Computed values

## AuCu (space group Pm-3m), +2.4% biaxial strain in the (001) plane
AM05 results
average DOS within approximately ±0.2 eV of the Fermi level: 0.298 states/eV per atom
⟨vF⟩: 10.82 10⁵ m/s
half-trace of the in-plane stress tensor (compression negative): 1.083 GPa